Crystal, Symmetry, Case, Theory, Remark, Result
PtCd₂Zn, No. 123, "uniaxial ε_[001] = +2%, ε⊥ = 0", LDA, -, DOS within ~0.2 eV of EF 0.344 states/eV per atom; average vF 9.635 10⁵ m/s; uniaxial stress (tension positive) 3.264 GPa
Zr₂TiVSi₄, No. 47, at a pressure of 7.5 GPa, SCAN, -, DOS within ~0.2 eV of EF 0.443 states/eV per atom
Ti₂CN, No. 166, -, TPSS, -, DOS within ~0.2 eV of EF 0.328 states/eV per atom; average vF 6.010 10⁵ m/s
AuCd-type MoIr, -, -, r2SCAN, -, DOS within ~0.2 eV of EF 0.661 states/eV per atom; average vF 5.884 10⁵ m/s
Hg₂Cd, No. 139, cell parameters taken from Hf₂Cd, PBE, -, DOS within ~0.2 eV of EF 0.332 states/eV per atom; average vF 12.26 10⁵ m/s
YAlSi, No. 63, cell parameters taken from YAlGe, vdW-DF-C09, -, DOS within ~0.2 eV of EF 0.282 states/eV per atom
AgSnF₆, No. 2, -, PBE+D3(BJ), -, DOS within ~0.2 eV of EF 0.602 states/eV per atom
Sb₄P₃Cl₃, No. 8, -, SCAN, -, DOS within ~0.2 eV of EF 0.406 states/eV per atom
Zr2Nb3C2N3, R3m, +1% biaxial strain in the (11-20) plane, PBEsol, -, DOS within ~0.2 eV of EF 0.342 states/eV per atom; E(ε) − E(0) 3.866 meV/atom; half-trace of the in-plane stress tensor (compression negative) 5.689 GPa
IrCoNi₂Si₄, No. 6, (001) plane strained biaxially by +1.2%, PBEsol, -, DOS within ~0.2 eV of EF 0.354 states/eV per atom; E(ε) − E(0) 3.302 meV/atom; half-trace of the in-plane stress tensor (compression negative) 3.697 GPa
Au₃Ag₂In₂Sn₂, No. 44, -, PBE, -, DOS within ~0.2 eV of EF 0.356 states/eV per atom
Ag2Cu2PF, P4mm, at 15 GPa, PBE+rVV10L, -, DOS within ~0.2 eV of EF 0.244 states/eV per atom
InTe, P63/mmc, -, PBE+D3, -, DOS within ~0.2 eV of EF 0.345 states/eV per atom; polycrystalline shear modulus in the Voigt-Reuss-Hill approximation 23.81 GPa; Hill Young's modulus EH 60.39 GPa; VRH Poisson's ratio 0.268; polycrystalline P-wave velocity 3.384 km s⁻¹; isotropic aggregate VS 1.905 km s⁻¹
molybdenum monoarsenide, No. 194, -, LDA, -, DOS within ~0.2 eV of EF 0.500 states/eV per atom; average vF 5.350 10⁵ m/s
anti-ThCr2Si2-type La₂BiO₂, -, -, SCAN, doubtful, DOS within ~0.2 eV of EF 0.143 states/eV per atom
SnGe₆C, No. 156, under uniaxial strain of +1% in the [0001] direction, r2SCAN, -, DOS within ~0.2 eV of EF 0.045 states/eV per atom; E(ε) − E(0) 1.110 meV/atom; uniaxial stress (tension positive) 1.778 GPa
KLaSn₂Te₆, No. 123, -, revPBE, doubtful, DOS within ~0.2 eV of EF 0.415 states/eV per atom
WReS₂Te₂, No. 187, -, r2SCAN+rVV10, -, DOS within ~0.2 eV of EF 0.274 states/eV per atom
LuOs₃B₂, No. 191, -, PBE, -, DOS within ~0.2 eV of EF 0.520 states/eV per atom
TiN, P63/mmc, -, r2SCAN, -, DOS within ~0.2 eV of EF 0.495 states/eV per atom
GeGa2Te4, R-3m, -, PBE, -, DOS within ~0.2 eV of EF 0.398 states/eV per atom
CsCl-type AgZn, -, under uniaxial strain of -0.5% in the [111] direction, WC, -, DOS within ~0.2 eV of EF 0.250 states/eV per atom; average vF 14.01 10⁵ m/s
Si₃C₂, No. 160, "(0001) in-plane biaxial strain of -4.5%, no out-of-plane cell relaxation", rev-vdW-DF2, -, DOS within ~0.2 eV of EF 0.107 states/eV per atom; E(ε) − E(0) 55.43 meV/atom; half-trace of the in-plane stress tensor (compression negative) -18.91 GPa
HfTiSe₂Te₂, -, sheet, PBEsol, -, DOS within ~0.2 eV of EF 0.370 states/eV per atom